Ti (P63/mmc), free-standing 1.03 nm diameter [2-1-10] nanowire, 14 atoms per repeat, 300 K, current along the wire; RPBE on rescaled r2SCAN geometries (remark: not checked against measurements; a lower magnetic state may have been missed); conductance in the ballistic limit 8.19 G₀; ballistic conductance per unit cross-sectional area 0.753 ×10¹⁵ S/m²; ballistic conductance per area normalized to the bulk value 1.21; ratio of electrical conductivity to that of the bulk for a common constant relaxation time 0.966; majority-spin ballistic conductance fraction G_maj/(G_maj + G_min) 60 %
Pd2Si (P-62m), free-standing 0.87 nm diameter [2-1-10] nanowire, 27 atoms per repeat, as Pd18Si9, 300 K, current along the wire; RPBE on rescaled r2SCAN geometries (remark: not checked against measurements; partly reconstructed from the ideal cut; very sensitive to the Fermi level); G_ball (ΔE_F = -0.2 eV) 2.62 G₀; G_ball (ΔE_F = -0.1 eV) 1.64 G₀; G_ball (ΔE_F = +0.1 eV) 5.10 G₀; G_ball (ΔE_F = +0.2 eV) 3.04 G₀
ScAl (Pm-3m), free-standing 0.78 nm diameter [110] nanowire, 12 atoms per repeat, as Al6Sc6, 300 K, current along the wire; DFT (r2SCAN) (remark: not checked against measurements; magnetic here, unlike the bulk, perhaps spuriously); G_ball (ΔE_F = -0.2 eV) 1.35 G₀; G_ball (ΔE_F = -0.1 eV) 1.02 G₀; G_ball (ΔE_F = +0.1 eV) 1.14 G₀; G_ball (ΔE_F = +0.2 eV) 1.97 G₀
Mo3Si (Pm-3n), free-standing 0.64 nm diameter [110] nanowire, 15 atoms per repeat, as Mo11Si4, 300 K, current along the wire; PBEsol + non-self-consistent spin-orbit coupling on rescaled r2SCAN geometries (remark: not checked against measurements; functionals differ widely on its moments; its moments gain little, and may vanish with more k-points); conductance in the ballistic limit 1.98 G₀; ballistic conductance per unit cross-sectional area 0.490 ×10¹⁵ S/m²; ballistic conductance per area normalized to the bulk value 0.642; ratio of electrical conductivity to that of the bulk for a common constant relaxation time 0.170
TaC (Fm-3m), free-standing 0.61 nm diameter [111] nanowire, 20 atoms per repeat, as Ta10C10, 300 K, current along the wire; DFT (r2SCAN) (remark: not checked against measurements; magnetic here, unlike the bulk, perhaps spuriously); conductance in the ballistic limit 0.983 G₀; ballistic conductance per unit cross-sectional area 0.264 ×10¹⁵ S/m²; ballistic conductance per area normalized to the bulk value 0.233; ratio of electrical conductivity to that of the bulk for a common constant relaxation time 0.0608; majority-spin ballistic conductance fraction G_maj/(G_maj + G_min) 100 %
Al3Hf (I4/mmm), free-standing 0.97 nm diameter [110] nanowire, D022 structure, 24 atoms per repeat, as Al18Hf6, 300 K, current along the wire; PBEsol on rescaled r2SCAN geometries (remark: not checked against measurements); conductance in the ballistic limit 4.94 G₀; ballistic conductance per unit cross-sectional area 0.522 ×10¹⁵ S/m²; ballistic conductance per area normalized to the bulk value 1.13; ratio of electrical conductivity to that of the bulk for a common constant relaxation time 0.457
AuAl2 (Fm-3m), free-standing 1.17 nm diameter [100] nanowire, 36 atoms per repeat, as Al24Au12, 300 K, current along the wire; RPBE on rescaled r2SCAN geometries (remark: not checked against measurements; partly reconstructed from the ideal cut); G_ball (ΔE_F = -0.2 eV) 7.97 G₀; G_ball (ΔE_F = -0.1 eV) 8.28 G₀; G_ball (ΔE_F = +0.1 eV) 6.97 G₀; G_ball (ΔE_F = +0.2 eV) 7.05 G₀
ZrSi2 (Cmcm), isolated [001] nanowire with a diameter of 0.59 nm, made, 6-atom Zr2Si4 repeat unit, axial transport at 300 K; DFT (r2SCAN) (remark: not checked against measurements; magnetic here, unlike the bulk, perhaps spuriously); conductance in the ballistic limit 2.51 G₀; ballistic conductance per unit cross-sectional area 0.708 ×10¹⁵ S/m²; ballistic conductance per area normalized to the bulk value 1.89; ratio of electrical conductivity to that of the bulk for a common constant relaxation time 1.64; majority-spin ballistic conductance fraction G_maj/(G_maj + G_min) 80 %